DFT-r2SCAN predicts that Sc<sub>2</sub>TiPt<sub>3</sub> (No. 71) has a volume of 18 Å³/atom.